An O atom (bonded to 2 Ga and 1 Zn at 1.89 to 2.02 Å) in melt-quenched amorphous InGaZnO4 (quench rate 270 K/ps) (defect-free, quenched sample 8) was studied in r2SCAN (remark: such values missed their lab check; a learned potential made the glass), where its quadrupole coupling C_Q of ¹⁷O equals 4.88 MHz and its field-gradient asymmetry η equals 0.40.